Calculated properties

formula, space group, theory, result
SrRh2B2, Fddd, r2SCAN meta-GGA, solar-weighted absorptance of a planar surface 51 %; plasmonic figure of merit −ε′/ε″ at 532 nm 0.00; power reflection coefficient at 532 nm 49 %; light transmittance τ_v of a layer of thickness 10 nm under daylight illumination 24 %; polarised reflectance contrast ΔR at 532 nm 6 points
Ba2HfSnO6, I4/mmm, "a calculation of effective masses (r2SCAN on HSE06's structure, without spin-orbit coupling)", m_h* along the lightest direction 1.70 mₑ; maximum eigenvalue of the hole effective-mass tensor 2.22 mₑ; VB1–VB2 splitting at the VBM 0.00 eV; minimum interband spacing to the next-higher band over near-edge electron states 0.71 eV; minimum VB1–VB2 splitting over states near the VBM 0.00 eV; abs(E_c↑ − E_c↓) 0.00 eV
LiGeI3, R3c, r2SCAN+rVV10, volume 32 A^3/atom
Ba2BeF6, Fm-3m, HSE06 hybrid DFT, optical dielectric constant 2.39; frequency of the lowest-lying optic mode at the zone centre 88 cm⁻¹; maximum zone-center phonon frequency with LO-TO splitting 607 cm⁻¹